Computed values

Q: What does band alignment (HSE06, as a correction to r2SCAN) give for the (11-20) face of calcium molybdenum oxide Ca3MoO6 [No. 148] (remark: from the mean of two faces 0.7 eV apart)?
A: The HSE06 electron injection barrier from cubic SiC is 2.20 eV, the HSE06 valence band offset (hole barrier) from cubic SiC is -0.41 eV and the lowest carrier injection barrier from cubic-phase SiC calculated with HSE06 for the lowest-energy facet is -0.41 eV.